At the r2SCAN level, InIrO4 [P2_1/c, no. 14] (evaluated at temperature T = 600 K) shows a frequency at which the normalised accumulated lattice thermal conductivity for 100 nm crystallites reaches 50% of 94 cm⁻¹ and a frequency at which the normalised accumulated lattice thermal conductivity for 100 nm crystallites reaches 90% of 239 cm⁻¹.
At the r2SCAN level, BiBrMnS2 [C2/m, no. 12] shows a mean onsite force constant of the bismuth atoms of 109 N/m, a mean onsite force constant of the manganese atoms of 63 N/m, a mean onsite force constant of the sulfur atoms of 103 N/m and a mean onsite force constant of the bromine atoms of 51 N/m.
At the r²SCAN+rVV10 level, CsPrTe3Zn [Cmcm, no. 63] shows an rms vibrational amplitude of Zn in the a direction at 298 K of 0.141 Å, a √⟨u_b²⟩ of Zn at 298 K of 0.153 Å, a square root of the c-axis mean-square displacement (MSD) of Zn at 298 K of 0.126 Å, an rms vibrational amplitude of Te in the a direction at 298 K of 0.115 Å, a √⟨u_b²⟩ of Te at 298 K of 0.130 Å and a square root of the c-axis mean-square displacement (MSD) of Te at 298 K of 0.123 Å.
At the r2SCAN level, Ru3W [P-6m2, no. 187] (evaluated at temperature T = 300 K) shows a median speed of heat-carrying phonons along the lowest-κ direction of 1.7 km s⁻¹ and a median relaxation time of heat-carrying phonons along the lowest-κ direction of 12 ps.
At the r2SCAN level, magnesium orthotellurate [R-3, no. 148] (evaluated at temperature T = 600 K) shows a lattice thermal conductivity κ_L in the a direction of 4.2 W/m·K, a κ_ph ∥ b of 4.2 W/m·K and a LTC along the c-axis of 4.2 W/m·K.
At the HSE06+SOC level, SbScSe3 [R3m, no. 160] shows a σ_a/τ (undoped, 600 K) of 0.00029 ×10¹⁸ per Ω m s, a σ_a/τ (undoped, 900 K) of 0.013 ×10¹⁸ per Ω m s, an intrinsic c-axis conductivity per unit relaxation time (σ_c/τ) at T = 600 K of 0.00028 ×10¹⁸ per Ω m s and an intrinsic c-axis conductivity per unit relaxation time (σ_c/τ) at T = 900 K of 0.011 ×10¹⁸ per Ω m s.
At the r²SCAN+SOC level, electrons in CdPdF6 [R-3] shows a 600 K Seebeck coefficient when doped to 1e+18 carriers per cubic centimeter of -826 uV/K, a 600 K Seebeck coefficient when doped to 1e+19 carriers per cubic centimeter of -627 uV/K, a 600 K Seebeck coefficient when doped to 1e+20 carriers per cubic centimeter of -429 uV/K and a 600 K Seebeck coefficient when doped to 1e+21 carriers per cubic centimeter of -231 uV/K.
At the HSE06+SOC level, holes in double perovskite cesium sodium yttrium fluoride (remark: The holes are so heavy that they may hop rather than move in bands, which the calculation assumes) shows a 900 K Seebeck coefficient when doped to 1e+18 carriers per cubic centimeter of 943 uV/K, a 900 K Seebeck coefficient when doped to 1e+19 carriers per cubic centimeter of 745 uV/K, a 900 K Seebeck coefficient when doped to 1e+20 carriers per cubic centimeter of 546 uV/K and a 900 K Seebeck coefficient when doped to 1e+21 carriers per cubic centimeter of 348 uV/K.